crystal, symmetry, method, result
ZrTeSe, "C2/m, monoclinic", r2SCAN+rVV10, average Bader charge of Zr 1.90 e; average Bader charge of Te -0.87 e; average Bader charge of Se -1.03 e
BiAgO2, "P21/m, monoclinic", r2SCAN+rVV10, silver electric field gradient (V_zz) -22.8 ×10²¹ V/m²; EFG asymmetry parameter η at the Ag site 0.02; bismuth electric field gradient (V_zz) -46.0 ×10²¹ V/m²; EFG asymmetry parameter η at the Bi site 0.44; magnitude of e²qQ/h at the Bi site 470 MHz; frequency of the uppermost Bi NQR line 77.1 MHz
Sn2TiRbCl8, "P-1, triclinic", r2SCAN+U+rVV10 shifted to the HSE06 gap, direct-transition absorption onset at α = 1 × 10⁴ cm⁻¹ 3.73 eV; calculated onset energy in excess of the band gap E_g 0.98 eV; direct-transition absorption onset at α = 10 × 10⁴ cm⁻¹ 4.46 eV; α_dir(589 nm) 0.00 per μm; theoretical maximum power conversion efficiency of a 0.5 μm thick solar cell from direct absorption 1.6 %
Pt14PdMg, "P4/mmm, tetragonal", r2SCAN, lightness in the CIE L*a*b* color space 90; color coordinate a* 0.00; CIELAB b* 6; C*_ab 6